compound & space group & method & result \\
\hline
tetragonal ZrCu$_4$Zn$_5$ intermetallic & P4/mmm, tetragonal & r2SCAN & states at the Fermi level 0.37 per eV per atom \\
orthorhombic FeNi$_3$Rh intermetallic & Cmcm, orthorhombic & r2SCAN & field gradient Vzz (Fe) 2.13 ×10²¹ V/m²; field gradient's asymmetry (Fe) 0.35; field gradient Vzz (Rh) 4.22 ×10²¹ V/m²; field gradient's asymmetry (Rh) 0.32 \\
La4SBr5 & C2/m & r2SCAN+rVV10 & field gradient Vzz (S) 1.46 ×10²¹ V/m²; field gradient's asymmetry (S) 0.25; quadrupole coupling size (S) 2.45 MHz; highest NQR line (S) 1.24 MHz \\
Y2V4Al3N3 & C2/c & r2SCAN & resistivity times mean free path along worst axis 99.7 ×10⁻¹⁶ Ω m² \\
triclinic ScSe$_2$Br$_2$ & P$\bar{1}$, triclinic & r2SCAN+SOC & r2SCAN gap with the coupling 1.32 eV \\
orthorhombic Cu$_2$Au intermetallic & Pnma, orthorhombic & r2SCAN & interband ε2 (0.5 eV) 61; interband ε2 (0.75 eV) 22; interband ε2 (1 eV) 10; interband ε2 (1.25 eV) 5.5; interband ε2 (1.5 eV) 3.3; interband ε2 (2 eV) 8.9 \\
orthorhombic zirconium palladium silicide (Zr$_2$Pd$_3$Si$_4$) & Cmce, orthorhombic & r2SCAN & resistivity times mean free path along worst axis 37.4 ×10⁻¹⁶ Ω m² \\
orthorhombic NiAuGa intermetallic & Cmcm, orthorhombic & r2SCAN & mean Bader charge (Ni) -0.19 e; mean Bader charge (Au) -0.29 e; mean Bader charge (Ga) 0.48 e \\
Ag2BiScS4 & P2/m & r2SCAN & nearest neighbours (Sc–S) 2.63 Å; nearest neighbours (Ag–S) 2.70 Å; nearest neighbours (Bi–S) 2.79 Å \\
monoclinic cesium cadmium bromide (CsCd$_3$Br$_7$) & C2/m, monoclinic & r2SCAN+rVV10 shifted to the HSE06 gap & refractive index at 589 nm (at 38° from a) 1.97; refractive index at 589 nm (at 30° from c) 2.08; refractive index at 589 nm (along b) 2.10 \\
monoclinic strontium calcium vanadium oxide (SrCa$_3$V$_4$O$_{12}$) & Pm, monoclinic & r2SCAN+U & distance to the next valence band of its spin 0.01 eV \\
tetragonal Ta$_2$CrFe intermetallic & P4/mmm, tetragonal & r2SCAN & states at Fermi level with spin-orbit coupling 0.69 per eV per atom; cohesive energy with spin-orbit coupling 5.79 eV/atom \\